Calculated properties

When monoclinic Nb<sub>2</sub>Se<sub>4</sub>V(010) [No. 12] (thickness t = 6.9 Å) is calculated with HSE06 (remark: not the ground state), the ionization potential (IP) is 4.91 eV.
We ran GGA-PBEsol on hexagonal In<sub>3</sub>RhSn<sub>2</sub>Sr<sub>3</sub>(10-10) [No. 189] (thickness t = 13.3 Å) and found that its work function φ is 3.14 eV.
We ran HSE06 on a (001)-oriented slab of RbSe<sub>2</sub>Ti (thickness ≈ 8 Å, indices referred to the ordered cell) and found that its ionization potential (IP) is 4.86 eV.
When tetragonal Pd<sub>5</sub>Zr<sub>3</sub> [No. 123] is calculated with PET-MAD-S 1.6 (machine-learned potential), the stiffness matrix element C11 is 157.4 GPa, the stiffness matrix element C12 is 161.4 GPa, the stiffness matrix element C13 is 91.73 GPa, the stiffness matrix element C33 is 226.5 GPa and the stiffness matrix element C44 is 51.47 GPa.
We ran HISS on the (100) surface of Mg2AgGaSe4 [I-42m] (8.9 Å film) and found that its calculated energy band gap is 2.34 eV.
We ran GGA-PBEsol on a lanthanum-for-calcium substitution in tetragonal CaSr<sub>3</sub>Zn<sub>4</sub> [No. 123] (on 1 of 4 sublattice sites) and found that its electronic density of states near the Fermi level (within about 0.4 eV) is 0.677 states/eV per atom.
We ran optB86b-vdW on PtPd3Ni4 [I4/mmm] and found that its electronic density of states near the Fermi level (within about 0.4 eV) is 1.556 states/eV per atom, its spin polarisation in the vicinity of the Fermi level is -48.11 % and its maximum local spin moment is 0.736 μB.
We ran HISS on trigonal CNNb<sub>2</sub>Ta<sub>2</sub>(11-20) [No. 156] (thickness t = 6.2 Å) and found that its electronic density of states near the Fermi level (within about 0.2 eV) is 0.470 states/eV per atom.